DFT results

When In3Ga3S2Se4 in Cm, no. 8 is calculated with r²SCAN+D3(BJ), the mean atomic volume is 26.1 Å³/atom.